Calculated properties

one incorporated water molecule, molecular or as an OH pair, in amorphous Ga-Zn-O with atomic ratio Ga:Zn = 5:1, EF = E_CBM, with H2O(g) as reference / HISS (remark: a learned potential made the glass; not checked against measurements, and a related check on crystals missed; without dispersion) / standard deviation over sites beside voids of the formation energy (charge 0, as two hydroxyls) 0.39 eV / standard deviation over sites beside voids of the formation energy (charge 0, as a whole molecule) 0.49 eV